Sc3GaAl3Ge2 [P-62m] | DFT-LDA | cell volume per atom: 16.8 Å^3/atom
HfTi2Ru3Al6 [No. 44] | r²SCAN | cell volume per atom: 14.8 Å^3/atom
MgCoGe [No. 129], under biaxial strain of +0.75% in the (001) plane | GGA-PBEsol | cell volume per atom: 15.2 Å^3/atom
MgCd2S3 [No. 156], under biaxial strain of +1.2% in the (0001) plane | PET-OMAD-S (machine-learned potential) | cell volume per atom: 24.3 Å^3/atom